* Co<sub>21</sub>Ge<sub>2</sub>C<sub>6</sub> (Fm-3m): DFT (PBEsol) G 116 GPa, Young's modulus (Y) 308 GPa
* tetragonal perovskite PbVO<sub>3</sub>, (110) facet: r²SCAN+rVV10 surface energy σ 1.04 J m-2
* lithium aluminum sulfide (LiAlS<sub>2</sub>) (R-3m): r²SCAN+rVV10 smallest vertical gap to the next band up among states near the conduction band edge 1.94 eV, m*<sub>e</sub> along the lightest axis 0.37 mₑ, electron effective mass in the heaviest direction 1.84 mₑ, magnitude of the exchange splitting of the conduction band edge 0.00 eV, CB to CB+1 separation ΔE at the CBM k-point 2.04 eV, closest approach in energy of the top valence band to the next lower band around the VBM 0.00 eV
* tin tungsten oxide (Sn<sub>8</sub>W<sub>8</sub>O<sub>33</sub>) (P1): r²SCAN+U calculated E<sub>g</sub> (direct) 1.67 eV